Formula; Space group; System; Method; Result
Zr5SnSb2; C2/c; point defect Zn(Sn), 1-in-4 replacement; hybrid DFT (HSE06); DOS near EF (about ±0.4 eV) 0.544 states/eV per atom
CaV2O5; P21/m; point defect Ir(Ca), 1-in-4 replacement; r2SCAN+rVV10; "total spin magnetic moment of the cell 1 Bohr magnetons; largest on-site spin moment 0.780 Bohr magnetons"
TiRhPtZn; I-4m2; -; MACE-MPA-0 (machine-learned potential); "C44 90.19 GPa; Poisson's ratio from the Hill-averaged bulk and shear moduli 0.324"
C15 YCo2; -; point defect Sr(Y), doped with 25% strontium; PBEsol+DMFT; "max. long-lived d moment (PM state) 0.443 Bohr magnetons; largest instantaneous d-shell magnetic moment 1.495 Bohr magnetons"
Ti4Co5Cu; P4/mmm; (110) surface, 8.4 Å film; HSEsol; work function Φ 4.51 eV
Mg2TaN3(110) slab; C2/c; 5.0 Å thick; r2SCAN+SOC; conduction band minimum below the vacuum level 2.30 eV
Mg4Pd5Au; P4/mmm; -; PET-OMat-S (machine-learned potential); formation energy per atom -0.63 eV per atom
CaNbIr2Zn; F222; -; DFT-PBEsol; V/N 18.7 Å³ per atom